Simulation summary

Formula & Symmetry & System & Method & Remark & Result \\
\hline
ordered Zr$_{0.5}$Ti$_{0.5}$ (10-10) surface & No. 164 & 10.5 Å film & EAM (force field) & - & surface energy 1.31 J/m² \\
PbSiC2 & P-4m2 & Ge substituting for Si, 1 in 8 & HSE06@PBE & - & computed widest gap near the Fermi level 1.669 eV; computed gap between filled and empty levels 1.669 eV \\
Ti-W compound TiW & No. 11 & (001) surface, 20.5 Å film & GGA-PBEsol & - & mean distance to the nearest neighbour 2.647 Å; distance between the film's outermost nuclei 18.98 Å; shortest distance between two atoms 2.531 Å \\
Ga$_{4}$AlAs$_{2}$Sb$_{3}$ & No. 160 & V$_{Ga}^{0}$ center (site 1 of 4), 30-atom cell, from the pure elements & PET-OMat-S (machine-learned potential) & - & formation energy 2.52 eV \\
BiSbSeTe2 & R3m & sheet, 3 layers & HSE & doubtful & ionization energy 5.20 eV \\
Co2Sb & P4/nmm & (100) surface, 3.7 Å film & LDA & doubtful: it includes the strain energy of another functional's geometry & surface energy 1.75 J/m² \\
Ga3P2As & P3m1 & (11-20) surface, 5.8 Å film & HSE06@PBE & - & ionization energy 5.67 eV \\
SnGe$_{2}$SeTe$_{2}$ (010) surface & No. 8 & 6.3 Å film & GGA-PBE & - & surface energy 0.28 J/m² \\
Ta$_{5}$NbN$_{6}$ (tantalum niobium nitride) & No. 6 & - & r²SCAN+rVV10 & - & density of states within about 0.4 eV of the Fermi level 0.100 states/eV per atom \\
GeBiSbTe₄ & - & sheet & HSE & - & computed widest gap near the Fermi level 0.558 eV; computed gap between filled and empty levels 0.558 eV \\
Zr6VTe2 & P-62m & - & PET-MAD-S 1.6 (machine-learned potential) & - & formation energy -0.53 eV per atom \\
RhCo4Ni2 & R3m & (11-20) surface, 5.1 Å film & GGA-PBE & - & computed band gap 0.00 eV \\
ordered Sn$_{0.125}$Si$_{0.375}$Ge$_{0.5}$ & No. 25 & V$_{Sn}^{0}$ center, 32-atom cell & GGA-PBE & - & computed gap between filled and empty levels 0.000 eV \\
zinc-blende Sn$_{0.5}$Ge$_{0.5}$ (110) surface & - & 10.8 Å film, hydrogen-capped & r²SCAN & - & computed band gap 0.77 eV \\
PbPTe$_{3}$ & No. 148 & 2D slab, 2 layers & LDA & - & electron affinity 4.40 eV \\
In$_{5}$Ga$_{3}$P$_{3}$Sb$_{5}$ & No. 6 & - & r²SCAN & - & lattice constant a 7.538 Å; lattice constant b 4.345 Å; lattice constant c 14.44 Å; density 5.291 g/cm³; mean distance to the nearest neighbour 2.575 Å; β of the conventional cell 99.86 ° \\
Pt2Mo-type VNi2 & Immm & (001) surface, 11.3 Å film & r²SCAN & - & work function 4.96 eV \\
NbMoC$_{2}$ (niobium molybdenum carbide) & No. 164 & C$_{i}^{0}$ center, 36-atom cell, from the pure elements & r²SCAN+rVV10 & doubtful: it includes the strain energy of another functional's geometry & formation energy 1.94 eV \\
ordered Si$_{0.5}$Ge$_{0.5}$ & No. 1 & V$_{Ge}^{0}$ center (site 1 of 6), 24-atom cell, Si-rich & SevenNet-0 (machine-learned potential) & doubtful: the cell, or its vacuum, may be too small for this result & formation energy 2.34 eV \\
In$_{2}$AlAs$_{3}$ (indium aluminum arsenide) & No. 119 & (100) surface, 10.5 Å film & GGA-PBE & doubtful: it includes the strain energy of another functional's geometry & surface energy 0.53 J/m² \\
TaNbN (tantalum niobium nitride) & No. 129 & - & PET-OMat-S (machine-learned potential) & - & bulk modulus 248 GPa \\
WMoS$_{3}$Se & No. 156 & - & HSE03 & - & computed widest gap near the Fermi level 1.164 eV; computed gap between filled and empty levels 1.164 eV \\
Sc$_{2}$CO (11-20) surface & No. 187 & 5.7 Å film & GGA-PBEsol & - & surface energy 1.32 J/m² \\
LaPt$_{2}$Si$_{2}$ (lanthanum platinum silicide) & No. 129 & (100) surface, 8.6 Å film & GGA-PBE & - & surface energy 1.14 J/m² \\